DFT results

We ran HSE on Cd2Sb2O7 (Fd-3m) and found that its calculated VBM–CBM gap is 2.32 eV. When matlockite-type strontium fluorochloride (P4/nmm) is calculated with HSE, the calculated VBM–CBM gap is 7.37 eV. When orthorhombic Ga₄SnO₇ (gallium tin oxide) (Pmn2₁) is calculated with HSE, the calculated VBM–CBM gap is 3.90 eV. We ran r2SCANh on Hf₂NSn MAX phase and found that its calculated VBM–CBM gap is 0.00 eV. When tetragonal sodium thioantimonate is calculated with DD-RSH-CAM with spin-orbit coupling, the calculated VBM–CBM gap is 4.02 eV. We ran r2SCAN+rVV10 on rhombohedral K₃SmCl₆ (potassium samarium chloride) (R3) (remark: 4f levels left out) and found that its calculated VBM–CBM gap is 5.94 eV. We ran r2SCAN+U on monoclinic sodium iron double molybdate (C2/c) and found that its calculated VBM–CBM gap is 2.81 eV. When Sr3As4 (Fdd2) is calculated with r2SCAN+rVV10, the calculated VBM–CBM gap is 0.83 eV.